Computed values

formula & space group & case & functional & remark & result \\
\hline
Li4AsH & I41/a & - & DFT-LDA & - & hole mass (harmonic mean over directions) 1.010 m_e \\
trigonal Mg$_{6}$S$_{4}$TeSe & P3, no. 143 & -1.2% biaxial strain in the (0001) plane & GGA-PBEsol & doubtful & hole mass (harmonic mean over directions) 0.674 m_e \\
Hf3ZrO8 & C2/m & - & DFT-LDA & - & hole mass (harmonic mean over directions) 1.880 m_e \\
monoclinic NbVO$_{5}$ & Cm, no. 8 & +3% biaxial strain in the (001) plane, other dimensions held & rev-vdW-DF2 & - & hole mass (harmonic mean over directions) 2.319 m_e \\
tetragonal CuGaI$_{4}$ & I$\bar{4}$, no. 82 & - & GLLB-SC & - & hole mass (harmonic mean over directions) 0.661 m_e \\
K4ZnBiAs & R3m & - & DFT-LDA & doubtful & hole mass (harmonic mean over directions) 1.508 m_e \\
Al2Se3 & R3 & - & GLLB-SC & doubtful & hole mass (harmonic mean over directions) 0.641 m_e \\
rh-indium oxide & - & -1.6% biaxial strain in the (0001) plane & GGA-PBEsol & doubtful & hole mass (harmonic mean over directions) 1.339 m_e \\
B3N2P & Cm & - & DFT-LDA & - & hole mass (harmonic mean over directions) 0.654 m_e \\
tetragonal Ba$_{3}$In$_{2}$O$_{6}$ & I4/mmm, no. 139 & -1.6% biaxial strain in the (100) plane & GGA-PBE & - & hole mass (harmonic mean over directions) 1.057 m_e; energy relative to the unstrained cell 3.090 meV/atom; mean in-plane stress, positive in tension -1.831 GPa \\
monoclinic SiGe & Pm, no. 6 & -1.6% uniaxial strain along [010] & PW91 & doubtful: the gap is so narrow that the bands may be inverted & hole mass (harmonic mean over directions) 0.142 m_e \\
monoclinic RuO$_{4}$ (ruthenium tetroxide) & C2/c, no. 15 & +1.6% uniaxial strain along [001], other dimensions held & rev-vdW-DF2 & doubtful & hole mass (harmonic mean over directions) 4.598 m_e \\
tetragonal Pb$_{2}$HgCl$_{6}$ & I4/mmm, no. 139 & - & r²SCAN & - & hole mass (harmonic mean over directions) 0.598 m_e \\
rhombohedral PbGePAs & R3m, no. 160 & - & GLLB-SC & doubtful & hole mass (harmonic mean over directions) 0.423 m_e \\
orthorhombic Ca$_{3}$AsSb & Pmm2, no. 25 & +2% biaxial strain in the (001) plane, other dimensions held & GGA-PBE & doubtful & hole mass (harmonic mean over directions) 0.729 m_e \\
Sn2O3 & P21/c & on the lattice of Pb2O3 & GGA-PBEsol & - & hole mass (harmonic mean over directions) 1.560 m_e \\